Compound, Space group, System, Theory, Remark, Result, experiment
alpha-cristobalite GeO2, P41212, "Sb substituting for Ge, 1 in 8", GW (G₀W₀@r2SCAN), doubtful, computed widest gap in the density of states around EF 2.690 eV, "undoped GeO2 (rutile, P42/mnm): band gap 4.68 eV"
yttrium zinc oxide Y₂ZnO₄, C2/m, "Hf_Y (site 2 of 2), 1 in 8", HSE06, -, computed widest gap in the density of states around EF 2.329 eV; computed HOMO-LUMO gap 0.998 eV; total magnetic moment per cell 1 Bohr magnetons; maximum local spin moment 0.052 Bohr magnetons, -
GaIn₆As₆Sb, P1, "neutral V_As (site 3 of 6), 28-atom cell", HSE06, -, computed widest gap in the density of states around EF 0.276 eV; computed HOMO-LUMO gap 0.000 eV, -
niobium(V) oxybromide (NbOBr₃), P4̄2₁m, "neutral V_Nb, 40-atom cell", TASK, doubtful, computed widest gap in the density of states around EF 1.041 eV, -